Simulation summary

r2SCAN with HSE06 band edges predicts that a Nb dopant on a Hf site in monoclinic BaHf2O5 (C2/m) (4i Wyckoff site with reduced coordinates (0.46, 0, 0.29)) has a ZPL position for hole capture by a center of charge 0 of 3.94 eV, a dFC (hole capture, initial charge state 0) of 1.15 eV, a mean phonon energy ħω for hole capture at q = 0 of 75 meV, a HR factor S, lower limit (h⁺ capture, charge state 0) of 15.4, a classical barrier height Eb for nonradiative h⁺ capture at q = 0 of 1.69 eV and a luminescence peak if a centre of charge 0 captures a hole radiatively of 2.79 eV.
r2SCAN predicts that orthorhombic Ag5AuPd6 (Cmmm) has an Au-site Vzz of -4.41 ×10²¹ V/m², an EFG asymmetry parameter η at the Au site of 0.13, an Au NQCC (absolute value) of 58.4 MHz and a highest NQR transition frequency for Au of 29.3 MHz.